Calculated properties

## adatom-reconstructed clean Si(111)-2×2, reaction Al(CH3)3(g) → Al(CH3)2* + CH3* (dissociative adsorption; Al(CH3)2 goes to the Si rest atom and CH3 to the Si adatom) at an adatom and the nearest rest atom (bare Si and bare Si), 1.54 nm² cell
r²SCAN+rVV10 results
bond distance of the new Al-Si bond in the product state: 2.46 angstrom
bond distance of the new C-Si bond in the product state: 1.88 angstrom